Calculated properties

With GGA-PBEsol, we obtain for H1 Li2 Pd2 in Cmce, No. 64 a shear modulus of 32 GPa and a Young's modulus of 84 GPa.
Calculations on Ir1 Mn1 Os1 Sn1 in F$\bar{4}$3m, No. 216 with r²SCAN yield a shear modulus of 96 GPa and a Young's modulus of 252 GPa.
Calculations on Cr1 F1 O1 in Pmn2$_1$, No. 31 with r2SCAN+U yield a shear modulus of 78 GPa and a Young's modulus of 204 GPa.
With r2SCAN+rVV10, we obtain for Ga3 Sb1 Se3 in R3m, No. 160 a shear modulus of 28 GPa and a Young's modulus of 70 GPa.